DFT results

Crystal; Symmetry; Method; Remark; Result
Sr2PtAg3Sn4; P-4m2; r2SCAN; -; "interband contribution to ε2 at 0.5 eV 63; interband contribution to ε2 at 0.75 eV 37; interband contribution to ε2 at 1 eV 36; interband contribution to ε2 at 1.25 eV 17; interband contribution to ε2 at 1.5 eV 12; interband contribution to ε2 at 2 eV 8.2"
RbVBrCl4; C2/m; r2SCAN+U+rVV10 shifted to the HSE06 gap; -; "n(0) 1.79; optical permittivity ε_opt 3.22; index of refraction n for 589 nm light 1.90; birefringence Δn at long wavelengths 0.099; double refraction for 589 nm light 0.165; lowest photon energy with direct absorption coefficient α_dir ≥ 1 μm⁻¹ 2.43 eV"
C12H17NS; P2_1; r2SCAN+rVV10; -; "electron occupation of the 2p subshell per carbon atom 2.9; band center ε_2p − E_VBM of occupied C states -4.91 eV; electron occupation of the 1s subshell per hydrogen atom 0.7; band center ε_1s − E_VBM of occupied H states -5.24 eV; electron occupation of the 2p subshell per nitrogen atom 3.8; band center ε_2p − E_VBM of occupied N states -4.68 eV"
Y6Pd5Cu; Cmmm; r2SCAN; metallic, and in good metals electrons carry most of the heat; "bulk-to-shear modulus ratio 2.78; longitudinal sound velocity vL 4.32 km/s; shear-wave speed cs 2.13 km/s; mean sound speed 2.39 km/s; TD 257 K; minimum lattice thermal conductivity κ_min 0.62 W/mK"
YCuSn; Pnma; r2SCAN; -; "mean Y Bader volume 16.6 Å^3; mean Cu Bader volume 18.1 Å^3; mean Sn Bader volume 29.6 Å^3"
ScZn4Al; C2/m; r2SCAN; -; "rigidity modulus 33.4 GPa; modulus of elasticity 89.0 GPa; negative ratio of transverse to axial strain 0.33; calculated density 5.83 g/cm^3; bulk modulus 88.0 GPa; universal elastic anisotropy index 7.5"
Ce5Nb2O12; C2/m; r2SCAN+U; -; "electron effective mass along [001] 2.7 m_e; me* along b 3.4 m_e"
CeOs2Si2; I4/mmm; r2SCAN; -; "interband contribution to ε2 at 3 eV 12; interband contribution to ε2 at 5 eV 9.5"
CuCr2O4H; P-6m2; r2SCAN+U; -; "distance to the convex hull 8 meV atom⁻¹; calculated density 4.97 g/cm^3"
Tl2MnNp2Se6; C2/m; r2SCAN+rVV10; -; average electron effective mass 11.00 m_e
La5Ru2Te2; Cmce; r2SCAN+rVV10; -; "Bader partial charge averaged over La sites 1.24 e; Bader partial charge averaged over Ru sites -1.79 e; Bader partial charge averaged over Te sites -1.32 e"
La3Pd4Zn4; C2/m; r2SCAN; -; "reflectance dip wavelength 390 nm; reflectivity at the dip 43 %"
LaGdO2Te; I4mm; r2SCAN; -; largest on-site spin moment (sphere-integrated) 6.86 μB
C22H16Cl4CuS18; P-1; r2SCAN+rVV10; -; "electron occupation of the 3d subshell per copper atom 9.4; band center ε_3d − E_VBM of occupied Cu states -2.41 eV; electron occupation of the 2p subshell per carbon atom 3.1; electron occupation of the 1s subshell per hydrogen atom 0.6; band center ε_1s − E_VBM of occupied H states -6.16 eV; electron occupation of the 3p subshell per sulfur atom 3.9"
Ta14WFe; Cmmm; r2SCAN; -; "Fermi-level DOS projected onto Ta 5d orbitals (per eV per Ta atom) 0.87; Fermi-level DOS projected onto W 5d orbitals (per eV per W atom) 0.62; Fermi-level DOS projected onto Fe 3d orbitals (per eV per Fe atom) 0.97"
Mg6Rh5Ga; Immm; r2SCAN; -; "real relative permittivity (n² − k²) at 633 nm -12; imaginary part of the relative permittivity at 633 nm 19"